1. [PdCl4]²⁻ in aqueous solution, square planar, S = 0: B3LYP-D4/C-PCM with no outer waters Pd–Cl bond length 2.363 angstrom